Simulation summary

1. yttrium tungsten oxide Y6WO12 (space group R-3), uniaxially strained by +1% along [0001]: HSE06 hybrid DFT mean transverse strain -0.263 %